Computed values

When an ordered substitutional alloy with Mn occupying 1/8 of the Ga sites in GaAs (F-43m, cubic) (Ga7MnAs8 (F-43m), uncharged cell, stretched in the [111] direction with all other strains free to relax) is calculated with RPBE (remark: not checked against measurements; earlier instabilities weren't tested), the ideal tensile strength (first peak of the true stress) is 9.42 GPa, the engineering tensile strain at the peak stress is 15 % and the change in the ideal tensile strength from the pure host's is -1.5 %.